Relaxed structures from a DFT study of interstitial Cu at the As core of the perfect 60° dislocation in GaAs (F-43m)

They can include metastable forms and reference structures, such as a clean host or a free molecule. Learned potentials proposed many of the starting structures, and made any amorphous part.

The defect in the dipole's cell (As288CuGa288, charge +3), relaxed in r2SCAN:
577
Lattice="18.9511 -19.7375 -0.8986 22.6495 19.7375 0.508 0 0 16.0337" pbc="T T T"
As 24.827 -0.433 -0.227
As 23.019 -3.706 0.008
Ga 18.344 -2.876 -0.011
Ga 25.329 -2.871 0.014
Ga 23.187 -6.171 0.139
As 16.1 -3.747 0.074
As 20.639 -16.857 0.21
Ga 23.017 -16.018 0.208
As 23.187 -13.554 0.237
As 25.608 -10.272 0.231
Ga 20.932 -9.451 0.221
As 20.878 -6.988 0.159
As 27.96 -6.921 0.207
Ga 16.273 -6.193 0.218
As 30.339 -3.439 0.19
Ga 16.117 -16.038 0.265
As 16.277 -13.583 0.329
Ga 25.551 -12.76 0.254
Ga 18.58 -12.74 0.265
As 18.627 -10.282 0.267
Ga 27.955 -9.439 0.273
Ga 30.302 -5.995 0.273
Ga 14.072 -9.485 0.382
As 14.016 -7.06 0.385
Ga 11.648 -3.033 0.432
As 11.787 -10.29 0.513
Ga 32.875 -2.744 0.495
Ga 9.475 -6.373 0.623
As 11.168 -0.632 0.556
As 7.162 -7.049 0.726
As 40.422 -0.435 0.664
As 33.501 -0.322 0.741
Ga 35.907 0.44 0.694
As 9.468 -3.984 0.75
As 36.457 2.864 0.839
Ga 5.17 -2.852 0.88
Ga 1.189 0.444 1.048
Ga 32.141 3.967 1.009
Ga 34.445 7.041 0.961
As 5.713 -0.431 1.077
Ga 8.13 0.383 1.142
As 8.823 2.773 1.147
As 32.133 6.355 1.066
As 29.905 3.109 1.151
Ga 27.566 7.075 1.245
Ga 29.816 10.279 1.165
Ga 11.366 3.477 1.29
As 11.316 6.015 1.259
Ga 13.657 6.931 1.333
As 13.659 9.448 1.278
As 27.523 9.496 1.26
Ga 25.33 13.59 1.34
Ga 25.455 3.742 1.42
As 18.409 6.156 1.413
As 25.316 6.187 1.358
Ga 20.716 6.984 1.407
As 20.67 9.446 1.378
Ga 16.004 10.272 1.351
Ga 22.974 10.282 1.352
As 23.027 12.741 1.38
As 16.064 12.76 1.356
Ga 18.422 13.556 1.396
As 25.504 16.046 1.421
As 16.261 2.845 1.471
As 23.217 2.859 1.512
Ga 18.568 3.692 1.499
As 18.62 16.022 1.459
Ga 20.991 16.864 1.465
As 14.454 -0.531 1.58
As 21.367 -0.438 1.749
Ga 16.697 0.403 1.663
Ga 23.628 0.42 1.735
As 28.276 -0.361 1.775
As 19.521 -3.712 2.016
Ga 21.803 -2.88 1.981
As 26.608 -3.658 2.062
Ga 14.936 -2.939 2.062
Ga 28.954 -2.774 2.122
Ga 30.271 0.899 2.068
Ga 19.529 -16.02 2.22
Ga 22.039 -12.73 2.241
As 22.095 -10.265 2.228
Ga 24.426 -9.451 2.225
As 17.424 -7.009 2.224
As 24.392 -6.975 2.159
Ga 19.706 -6.169 2.154
Ga 26.721 -6.138 2.186
As 17.196 -16.885 2.258
As 19.709 -13.562 2.264
Ga 15.182 -12.731 2.344
As 29.119 -10.315 2.297
Ga 17.487 -9.459 2.274
As 31.477 -6.888 2.309
As 15.203 -10.296 2.374
Ga 12.877 -6.282 2.41
As 12.757 -3.869 2.405
Ga 10.64 -9.525 2.539
Ga 33.854 -6.125 2.455
As 34.014 -3.64 2.506
As 10.615 -7.126 2.599
Ga 36.446 -2.865 2.568
As 36.966 -0.433 2.688
Ga 39.344 0.418 2.675
Ga 6.071 -6.211 2.754
Ga 8.449 -3.099 2.799
Ga 32.571 0.725 2.788
As 6.151 -3.779 2.861
Ga 35.46 3.788 2.859
As 35.541 6.21 2.947
As 2.267 -0.411 3.046
As 33.171 3.081 2.984
As 9.025 -0.732 3.136
Ga 4.64 0.444 3.077
As 5.198 2.87 3.109
Ga 7.642 3.636 3.149
Ga 30.999 7.114 3.092
As 30.965 9.515 3.148
Ga 28.768 3.904 3.171
As 7.757 6.121 3.166
As 28.719 6.311 3.232
Ga 10.137 6.899 3.242
As 12.672 2.72 3.327
As 24.113 9.456 3.349
Ga 12.489 10.32 3.262
Ga 26.393 10.304 3.279
As 26.423 12.741 3.329
As 26.604 2.911 3.431
Ga 14.997 3.646 3.434
As 14.882 6.128 3.36
As 21.885 6.16 3.417
Ga 17.211 6.97 3.403
Ga 24.165 7.006 3.365
As 17.181 9.445 3.364
Ga 19.509 10.264 3.381
As 19.571 12.731 3.399
Ga 21.898 13.565 3.393
Ga 24.429 16.892 3.438
Ga 13.142 0.259 3.459
As 19.772 2.859 3.528
Ga 22.049 3.704 3.5
As 22.097 16.026 3.46
As 17.9 -0.441 3.717
Ga 20.168 0.413 3.713
Ga 27.051 0.494 3.728
As 24.828 -0.434 3.78
As 23.019 -3.706 4.016
Ga 18.344 -2.876 3.998
Ga 25.329 -2.871 4.022
Ga 23.188 -6.171 4.147
As 16.102 -3.749 4.089
As 20.639 -16.857 4.218
Ga 23.017 -16.019 4.216
As 23.187 -13.554 4.246
As 25.608 -10.27 4.241
Ga 20.932 -9.451 4.229
As 20.878 -6.988 4.167
As 27.96 -6.92 4.216
Ga 16.274 -6.194 4.227
As 30.339 -3.438 4.198
Ga 16.117 -16.039 4.272
As 16.277 -13.585 4.335
Ga 25.551 -12.758 4.264
Ga 18.58 -12.74 4.273
As 18.627 -10.282 4.274
Ga 27.955 -9.438 4.282
Ga 30.302 -5.994 4.282
Ga 14.074 -9.488 4.393
As 14.018 -7.065 4.397
Ga 11.644 -3.02 4.419
As 11.132 -0.647 4.404
As 11.788 -10.291 4.522
Ga 32.874 -2.744 4.503
Ga 9.474 -6.374 4.629
As 7.161 -7.051 4.734
As 40.422 -0.434 4.672
As 33.5 -0.323 4.749
Ga 35.906 0.44 4.701
As 9.472 -3.991 4.756
As 36.456 2.864 4.847
Ga 5.164 -2.852 4.888
Ga 32.141 3.967 5.017
Ga 34.445 7.041 4.97
As 5.698 -0.434 5.085
Ga 1.189 0.444 5.054
Ga 8.113 0.351 5.106
As 32.133 6.354 5.074
As 8.816 2.752 5.154
As 29.905 3.108 5.159
Ga 29.815 10.278 5.173
Ga 11.353 3.465 5.287
As 11.315 6.008 5.266
Ga 13.653 6.928 5.34
Ga 27.565 7.075 5.253
As 13.658 9.446 5.287
As 27.523 9.495 5.268
Ga 25.329 13.59 5.348
Ga 25.455 3.742 5.428
As 18.408 6.154 5.421
As 25.316 6.187 5.366
Ga 20.715 6.983 5.416
As 20.67 9.445 5.386
Ga 16.003 10.271 5.359
Ga 22.973 10.281 5.36
As 23.027 12.74 5.388
As 16.063 12.759 5.364
Ga 18.422 13.556 5.404
As 25.5 16.044 5.43
As 16.258 2.84 5.478
As 23.217 2.859 5.52
Ga 18.564 3.69 5.507
As 18.619 16.022 5.467
Ga 20.99 16.864 5.472
As 14.446 -0.535 5.561
Ga 16.681 0.395 5.674
Ga 23.631 0.42 5.742
As 21.371 -0.438 5.756
As 28.276 -0.362 5.783
As 19.523 -3.713 6.024
Ga 21.804 -2.88 5.99
As 26.607 -3.658 6.071
Ga 14.933 -2.924 6.072
Ga 28.953 -2.774 6.131
Ga 30.27 0.899 6.077
Ga 19.528 -16.02 6.228
Ga 22.038 -12.729 6.249
As 22.094 -10.264 6.237
Ga 24.426 -9.451 6.234
As 17.426 -7.01 6.232
As 24.392 -6.975 6.169
Ga 19.707 -6.17 6.162
Ga 26.72 -6.138 6.195
As 17.194 -16.884 6.267
As 19.708 -13.561 6.272
As 29.119 -10.317 6.305
Ga 17.489 -9.46 6.283
As 31.477 -6.889 6.317
Ga 15.184 -12.738 6.351
As 15.207 -10.304 6.379
Ga 12.873 -6.272 6.413
As 12.751 -3.858 6.398
Ga 10.641 -9.525 6.548
Ga 33.853 -6.125 6.463
As 34.013 -3.64 6.514
As 10.615 -7.126 6.607
Ga 36.446 -2.865 6.576
As 36.965 -0.433 6.695
Ga 39.342 0.419 6.682
Ga 6.072 -6.209 6.76
Ga 8.455 -3.095 6.798
Ga 32.57 0.724 6.797
As 6.156 -3.777 6.865
Ga 35.46 3.786 6.868
As 33.171 3.08 6.992
As 35.541 6.208 6.955
As 9.042 -0.73 7.112
As 2.26 -0.411 7.054
Ga 4.631 0.445 7.082
As 5.196 2.869 7.117
Ga 7.643 3.631 7.149
Ga 30.999 7.113 7.1
Ga 28.768 3.903 7.179
As 7.757 6.118 7.174
As 28.719 6.31 7.241
Ga 10.137 6.896 7.247
As 30.966 9.514 7.156
As 12.67 2.712 7.325
Ga 12.488 10.319 7.269
Ga 26.393 10.305 7.287
As 26.424 12.742 7.336
Ga 13.141 0.248 7.44
As 26.604 2.911 7.439
Ga 14.994 3.644 7.439
As 14.881 6.125 7.367
As 21.885 6.16 7.425
Ga 17.21 6.969 7.41
Ga 24.165 7.006 7.373
As 17.18 9.444 7.372
As 24.113 9.457 7.357
Ga 19.508 10.264 7.389
As 19.57 12.73 7.407
Ga 21.897 13.564 7.401
Ga 24.424 16.892 7.446
As 19.773 2.859 7.535
Ga 22.049 3.704 7.508
As 22.093 16.025 7.468
As 17.912 -0.442 7.715
Ga 20.174 0.414 7.719
Ga 27.051 0.494 7.737
As 24.828 -0.433 7.789
As 23.018 -3.706 8.025
Ga 18.345 -2.877 8.005
Ga 25.328 -2.871 8.031
As 16.103 -3.748 8.093
As 20.637 -16.857 8.226
Ga 23.015 -16.017 8.221
As 25.608 -10.272 8.249
Ga 20.931 -9.45 8.238
As 20.877 -6.988 8.177
As 27.96 -6.922 8.224
Ga 16.275 -6.193 8.235
Ga 23.187 -6.171 8.156
As 30.338 -3.439 8.207
Ga 16.117 -16.038 8.282
As 16.276 -13.583 8.347
As 23.187 -13.553 8.253
Ga 25.551 -12.761 8.271
Ga 18.579 -12.74 8.282
As 18.626 -10.282 8.285
Ga 27.955 -9.44 8.29
Ga 30.302 -5.995 8.29
Ga 14.077 -9.499 8.395
As 14.024 -7.078 8.389
Ga 11.645 -3.02 8.416
As 11.134 -0.646 8.401
As 11.788 -10.293 8.53
Ga 32.875 -2.744 8.512
Ga 9.474 -6.374 8.636
As 7.161 -7.052 8.741
As 40.416 -0.435 8.679
Ga 35.907 0.44 8.711
As 9.472 -3.989 8.758
As 33.501 -0.323 8.758
Ga 5.159 -2.855 8.889
As 36.456 2.864 8.856
Ga 32.141 3.966 9.025
Ga 34.445 7.039 8.978
As 5.692 -0.437 9.086
Ga 8.11 0.342 9.073
Ga 1.18 0.445 9.059
As 32.132 6.353 9.082
As 8.814 2.746 9.158
As 29.905 3.107 9.167
Ga 29.815 10.277 9.181
Ga 11.349 3.46 9.279
As 11.315 6.005 9.273
Ga 13.653 6.927 9.346
Ga 27.565 7.074 9.261
As 13.658 9.445 9.294
As 27.522 9.495 9.276
Ga 25.455 3.741 9.436
As 18.409 6.155 9.428
As 25.316 6.187 9.374
Ga 20.715 6.984 9.424
As 20.67 9.445 9.394
Ga 16.003 10.271 9.367
Ga 22.973 10.281 9.368
As 23.025 12.74 9.396
As 16.063 12.758 9.372
Ga 18.421 13.555 9.413
Ga 25.327 13.588 9.355
As 25.497 16.042 9.435
As 16.261 2.839 9.483
As 23.217 2.859 9.528
Ga 18.565 3.691 9.513
As 18.618 16.021 9.475
Ga 20.988 16.863 9.48
As 14.47 -0.535 9.551
Ga 16.701 0.393 9.669
As 21.37 -0.437 9.765
As 28.276 -0.362 9.792
Ga 23.631 0.42 9.751
As 19.522 -3.712 10.034
Ga 21.803 -2.88 9.999
As 26.607 -3.658 10.079
Ga 14.944 -2.923 10.081
Ga 28.953 -2.775 10.139
Ga 30.27 0.898 10.085
Ga 19.529 -16.021 10.237
As 22.095 -10.265 10.246
Ga 24.426 -9.451 10.242
As 17.424 -7.008 10.242
As 24.392 -6.975 10.177
Ga 19.706 -6.169 10.172
Ga 26.72 -6.139 10.203
As 17.195 -16.885 10.276
As 19.709 -13.562 10.281
Ga 22.038 -12.73 10.258
As 29.119 -10.32 10.314
Ga 17.487 -9.458 10.292
As 31.477 -6.89 10.326
Ga 15.182 -12.732 10.363
As 15.203 -10.296 10.394
Ga 12.885 -6.308 10.407
As 12.775 -3.901 10.368
Ga 33.853 -6.126 10.471
As 34.014 -3.64 10.523
Ga 10.639 -9.529 10.555
As 10.616 -7.13 10.612
Ga 36.446 -2.866 10.585
As 36.966 -0.433 10.705
Ga 39.344 0.418 10.694
Ga 6.068 -6.216 10.767
Ga 8.44 -3.111 10.793
Ga 32.571 0.724 10.806
As 6.142 -3.783 10.87
Ga 35.46 3.787 10.877
As 33.171 3.081 11.001
As 35.541 6.209 10.964
As 8.961 -0.725 11.124
As 2.251 -0.411 11.058
Ga 4.615 0.449 11.074
As 5.193 2.869 11.122
Ga 30.998 7.111 11.108
Ga 7.641 3.626 11.153
Ga 28.767 3.903 11.188
As 7.757 6.114 11.181
As 28.719 6.309 11.249
As 30.964 9.512 11.164
As 12.678 2.749 11.339
Ga 10.136 6.891 11.255
Ga 12.488 10.318 11.277
Ga 26.392 10.302 11.295
As 26.421 12.739 11.344
Ga 13.269 0.342 11.444
As 26.603 2.911 11.447
Ga 15.015 3.659 11.448
As 14.886 6.135 11.375
As 21.885 6.16 11.433
Ga 17.215 6.973 11.419
Ga 24.165 7.006 11.381
As 17.182 9.447 11.381
As 24.112 9.456 11.365
Ga 19.51 10.265 11.398
As 19.571 12.731 11.415
Ga 21.897 13.565 11.409
As 19.773 2.86 11.543
Ga 22.05 3.704 11.516
As 22.093 16.025 11.476
Ga 24.423 16.891 11.452
As 17.91 -0.44 11.725
Ga 20.174 0.415 11.73
Ga 27.05 0.494 11.745
As 24.827 -0.434 11.798
As 23.018 -3.706 12.034
Ga 18.346 -2.874 12.015
Ga 25.328 -2.871 12.039
As 16.102 -3.746 12.105
As 11.214 -0.759 12.062
As 20.638 -16.858 12.236
Ga 23.016 -16.019 12.23
Ga 20.932 -9.451 12.247
As 20.878 -6.988 12.185
As 27.96 -6.922 12.232
Ga 16.272 -6.192 12.245
Ga 23.187 -6.171 12.164
As 30.338 -3.439 12.215
Ga 16.117 -16.038 12.291
As 23.187 -13.555 12.262
Ga 25.551 -12.761 12.278
Ga 18.579 -12.74 12.29
As 18.626 -10.282 12.292
As 25.608 -10.273 12.257
Ga 27.955 -9.44 12.298
Ga 30.302 -5.995 12.299
As 16.277 -13.584 12.354
Ga 14.072 -9.484 12.413
As 14.015 -7.059 12.415
Ga 11.657 -3.13 12.382
As 11.787 -10.29 12.539
Ga 32.875 -2.744 12.52
Ga 9.47 -6.386 12.643
As 7.157 -7.056 12.748
As 40.422 -0.435 12.691
Ga 35.907 0.44 12.719
As 9.457 -3.998 12.757
As 33.501 -0.323 12.767
Ga 5.157 -2.857 12.897
As 36.457 2.864 12.864
Ga 32.141 3.967 13.034
Ga 34.445 7.041 12.987
As 5.662 -0.434 13.082
Ga 1.189 0.444 13.074
Ga 8.059 0.358 13.109
As 32.132 6.355 13.091
As 8.81 2.746 13.169
As 29.905 3.109 13.176
Ga 29.814 10.273 13.189
Ga 11.356 3.461 13.311
As 11.316 6.005 13.284
Ga 27.565 7.073 13.27
As 13.658 9.446 13.303
As 27.521 9.493 13.285
Ga 25.454 3.741 13.445
As 18.411 6.157 13.437
As 25.315 6.186 13.383
Ga 13.656 6.928 13.357
Ga 20.717 6.984 13.432
As 20.67 9.446 13.403
Ga 16.003 10.271 13.376
Ga 22.973 10.281 13.376
As 23.025 12.74 13.405
As 16.063 12.759 13.381
Ga 18.422 13.556 13.421
Ga 25.327 13.588 13.363
As 25.495 16.042 13.445
As 16.266 2.845 13.495
As 23.217 2.859 13.537
Ga 18.571 3.694 13.523
As 18.62 16.022 13.484
Ga 20.99 16.864 13.49
As 14.452 -0.517 13.587
Ga 16.7 0.399 13.681
As 21.369 -0.438 13.775
As 28.276 -0.361 13.801
Ga 23.63 0.42 13.761
As 19.522 -3.712 14.042
Ga 21.804 -2.88 14.008
As 26.607 -3.658 14.088
Ga 14.936 -2.919 14.084
Ga 28.954 -2.774 14.147
Ga 30.27 0.899 14.094
Ga 19.529 -16.02 14.246
Ga 24.426 -9.451 14.25
As 17.425 -7.009 14.249
As 24.392 -6.976 14.185
Ga 19.706 -6.169 14.18
Ga 26.721 -6.139 14.211
As 17.195 -16.884 14.285
As 19.709 -13.562 14.289
Ga 22.039 -12.73 14.266
As 22.095 -10.265 14.254
As 29.119 -10.317 14.322
Ga 17.488 -9.459 14.3
As 31.477 -6.889 14.334
Cu 11.079 -0.452 14.308
Ga 15.182 -12.733 14.37
As 15.204 -10.298 14.401
Ga 12.871 -6.263 14.436
As 12.747 -3.839 14.42
Ga 33.854 -6.125 14.48
As 34.014 -3.64 14.532
Ga 10.641 -9.523 14.565
As 10.614 -7.121 14.624
Ga 36.447 -2.865 14.594
As 36.967 -0.433 14.714
Ga 39.344 0.418 14.702
Ga 6.066 -6.219 14.777
Ga 8.444 -3.137 14.81
Ga 32.57 0.724 14.814
As 6.141 -3.786 14.879
Ga 35.46 3.787 14.885
As 33.171 3.081 15.01
As 35.541 6.209 14.972
As 8.895 -0.739 15.147
As 2.266 -0.411 15.074
Ga 4.639 0.446 15.106
As 5.196 2.87 15.134
Ga 30.999 7.115 15.117
Ga 7.639 3.631 15.164
Ga 28.767 3.904 15.197
As 7.757 6.118 15.19
As 30.966 9.516 15.173
As 28.72 6.311 15.258
Ga 10.137 6.896 15.265
Ga 12.489 10.319 15.286
Ga 26.392 10.301 15.304
As 12.686 2.735 15.361
As 14.886 6.136 15.385
As 21.885 6.16 15.442
Ga 17.216 6.974 15.427
Ga 24.164 7.005 15.39
As 17.182 9.448 15.39
As 24.111 9.455 15.374
Ga 19.511 10.266 15.407
As 19.572 12.732 15.424
As 26.419 12.738 15.353
Ga 21.899 13.565 15.418
Ga 13.231 0.299 15.525
As 26.603 2.912 15.456
Ga 15.013 3.66 15.457
Ga 22.05 3.704 15.525
As 22.096 16.026 15.486
Ga 24.427 16.892 15.465
As 19.773 2.859 15.553
As 17.902 -0.441 15.738
Ga 20.169 0.413 15.738
Ga 27.05 0.494 15.754
